the reaction Ru(Me-amd)2(CO)2* → Ru(Me-amd)2(CO)* + CO* on Ru(0001) precovered with 7.5 O per nm² (1.59 nm² cell, Me-amd: N,N'-dimethylacetamidinate) was studied in rev-vdW-DF2 (remark: the barrier may be far too high, as the path may not begin at the reactant's lowest pose), where its d(Ru–C) at the transition state for the bond being cleaved equals 2.76 Å, its magnitude of the TS imaginary frequency with the slab atoms held fixed equals 218 1/cm, its q_ads(TS), net Bader charge equals -0.58 e and its ΔZPE‡ (forward) equals -0.03 eV.